Formula, Symmetry, Theory, Bulk modulus B [GPa]
TlSrPb3V3O12, P-1, DFT-r2SCAN, 33